Calculated properties

KNaLiVS4 [I-4]
functional: DFT-PBEsol
mean electron effective mass: 1.37 electron masses

mercury lead sulfide HgPbS2 [P-4m2]
functional: DFT-PBEsol
mean electron effective mass: 0.26 electron masses

Al7As4Sb3 [R3m]
functional: DFT-PBEsol
mean electron effective mass: 0.11 electron masses

LiC2Se2 [C2/m]
functional: DFT-r2SCAN
mean electron effective mass: 0.53 electron masses

In2IClBr4 [P1]
functional: r2SCAN+rVV10
remark: doubtful
mean electron effective mass: 0.45 electron masses

Ba4RhAsCl2 [P2/m]
functional: DFT-r2SCAN
mean electron effective mass: 0.53 electron masses

sodium lithium aluminum selenide NaLiAl2Se4 [I-4]
functional: DFT-r2SCAN
mean electron effective mass: 0.27 electron masses

MgHg4Se2Te3 [I-4m2]
functional: DFT-HSE06
remark: doubtful: the gap is so narrow that the bands may be inverted
mean electron effective mass: 0.03 electron masses

K2TlGaSe6 [Cm]
functional: DFT-HSE06
mean electron effective mass: 0.33 electron masses

PbB2HfS6 [R-3]
functional: DFT (LDA)
mean electron effective mass: 0.35 electron masses

Pb5SSeTe3 [R3m]
functional: DFT-PBEsol
mean electron effective mass: 0.35 electron masses

magnesium mercury oxide Mg5HgO6 [P-6m2]
functional: DFT (LDA)
mean electron effective mass: 0.25 electron masses

magnesium mercury zinc telluride MgHg2Zn3Te6 [P3m1]
functional: GLLB-SC
mean electron effective mass: 0.06 electron masses

CuPF6 [Fm-3m]
functional: DFT-r2SCAN
mean electron effective mass: 0.56 electron masses

magnesium cadmium zinc oxide MgCd2Zn2O5 [Imm2]
functional: DFT-r2SCAN
mean electron effective mass: 0.18 electron masses

Ga4PAs2Sb [Pmm2]
functional: DFT-r2SCAN
remark: doubtful
mean electron effective mass: 0.06 electron masses

calcium indium oxide CaIn2O4 [Cmcm]
functional: r2SCAN+D4
mean electron effective mass: 0.27 electron masses

LuSbO4 [C2/c]
functional: r2SCAN+D3(BJ)-ATM
mean electron effective mass: 0.36 electron masses

ordered In0.5Ga0.5F3 [R-3]
functional: DFT-r2SCAN
mean electron effective mass: 0.51 electron masses

Cs2Rb2Au2AsP [Pm]
functional: DFT (LDA)
remark: doubtful
mean electron effective mass: 0.38 electron masses

ZnAlAsS [R3m]
functional: DFT-r2SCAN
mean electron effective mass: 0.20 electron masses

Ag3SO4F [P-43m]
functional: DFT (LDA)
mean electron effective mass: 0.41 electron masses

ZnAl2SnN4 [I-4]
functional: HISS
mean electron effective mass: 0.28 electron masses

HfSiGe2O8 [Pmmm]
functional: DFT-PBEsol
mean electron effective mass: 0.34 electron masses

ZnY2GeO6 [R-3]
functional: BLYP
mean electron effective mass: 0.47 electron masses

scandium gallium aluminum nitride ScGaAl2N4 [Cm]
functional: DFT (LDA)
mean electron effective mass: 0.30 electron masses

RbCu2AgTeSe [Cm]
functional: DFT (LDA)
mean electron effective mass: 0.37 electron masses

niobium rhenium sulfide Nb3ReS8 [R3m]
functional: r2SCAN+D3(BJ)
mean electron effective mass: 1.43 electron masses

calcium tin sulfide Ca3SnS4 [P4/mmm]
functional: mBJ
mean electron effective mass: 0.19 electron masses

Cs3TeO4F [P-43m]
functional: WC
mean electron effective mass: 0.73 electron masses

zinc gallium aluminum oxide Zn2Ga3AlO8 [R-3m]
functional: DFT-PBEsol
mean electron effective mass: 0.26 electron masses

Cu2CdSiS2Se2 [C2]
functional: HLE17
mean electron effective mass: 0.21 electron masses